First-principles data

With DFT (r2SCAN), we obtain for K2SnO3 in Pnma a strongest infrared line of 454 cm-1, a strongest infrared line's intensity of 695 km/mol, a total infrared intensity of 2392 km/mol and a highest polar longitudinal frequency of 713 cm-1.

Calculations on Sr2NiRhO6 in I4/m with r2SCAN+U yield an energy above hull of 0.0 meV/atom and a density of 5.99 g/cm³.

With DFT (r2SCAN), we obtain for YGaO3 in C2/c a static permittivity of 12.4.

Calculations on (H3O)CdCl3 in Pnma with r2SCAN+rVV10 yield a highest phonon frequency of 3223 cm-1, a mean phonon frequency of 711 cm-1, a Debye temperature of the mean phonon frequency of 1364 K, a widest phonon gap of 1027 cm-1, a zero point energy of 132.2 meV/atom and an isochoric specific heat at 298 K of 0.573 J/(g K).

With r2SCAN+U, we obtain for Rb2NaMnO4 in P2_1/m a highest phonon frequency of 858 cm-1, a highest longitudinal phonon frequency at gamma of 855 cm-1, a mean phonon frequency of 283 cm-1, a Debye temperature of the mean phonon frequency of 544 K, a widest phonon gap of 375 cm-1 and a zero point energy of 52.7 meV/atom.

Calculations on hole carriers in Cs2NaVO4 in P2_1/m with HSE06 + spin-orbit coupling (remark: The holes are so heavy that they may hop rather than move in bands, which the calculation assumes) yield a Seebeck coefficient at 300 K (doping 1e+18 per cm³) of 807 μV/K, a Seebeck coefficient at 300 K (doping 1e+19 per cm³) of 609 μV/K, a Seebeck coefficient at 300 K (doping 1e+20 per cm³) of 411 μV/K and a Seebeck coefficient at 300 K (doping 1e+21 per cm³) of 219 μV/K.

Calculations on CaMnO3 in Pnma (temp. 300 K) with r2SCAN+U yield a lattice thermal conductivity of 8.8 W/(m K), an isotopically pure lattice thermal conductivity of 8.9 W/(m K), a lattice thermal conductivity in 100 nm grains of 6.1 W/(m K), a lattice thermal diffusivity of 2.9 mm²/s, an isochoric heat capacity of 3.07 MJ/(m³ K) and a heat capacity weighted anharmonic linewidth percent of frequency of 1.6. Experiment gives it a thermal conductivity of 3.5 W/(m K) (orthorhombic perovskite, undoped, approximate).

With DFT (r2SCAN), we obtain for AgCu2PSe4 in I-42m a rms displacement along one axis at 0 K (Ag) of 0.055 Å, a rms displacement along one axis at 0 K (Cu) of 0.056 Å, a rms displacement along one axis at 0 K (P) of 0.048 Å and a rms displacement along one axis at 0 K (Se) of 0.045 Å.